{"compound": "bare ruthenium (0001) substrate", "system": "band of the umbrella of CH3 bonded to N (one mode per cell) at the reacting site after the step NMe2* → MeN=CH2* + H* (earlier: NMe2 is adsorbed alone), 1.0 nm² cell", "method": "DFT-PBEsol", "remark": "not checked against measurements; the product may have lower forms", "infrared intensity (per cell, field normal to the surface) [km/mol]": 0.1}
{"compound": "adsorbate-free Al(111) surface", "system": "ordered monolayer of the phosphonic acid C7H9O3P (R-PO(OH)2 → RPO3H* + ½ H2, R = benzyl), 3.63 molecules per nm², 1 per cell", "method": "rev-vdW-DF2", "remark": "this kind of calculation missed its lab check; such tilts were far too large", "tilt of the tails from the surface normal [degrees]": 47}
{"compound": "Ge(001) surface with a 2×1 surface unit cell and H termination", "system": "reaction GeH3SiH3(g) + H* → GeH3* + SiH4(g) (exchange with a surface group; the two bonds swap partners) at a surface Sn atom next to Ge, 2.56 nm² cell", "method": "RPBE//r²SCAN+rVV10", "remark": "not checked against measurements; the path's product lies well above the lowest", "reaction energy (from the separated reactants to the separated products) [eV]": 0.62, "reaction energy (from the separated reactants to the adsorbed products, before desorption) [eV]": 0.79, "desorption energy of the gaseous product [eV]": -0.17}
{"compound": "ZnI* + * → Zn* + I* on Cu(111), with * a surface site", "method": "rev-vdW-DF2", "remark": "this method missed its lab check; an adsorbate has partly split; no saddle was found on the path", "energy of the proposed path's top above the adsorbed reactant [eV]": 0.00}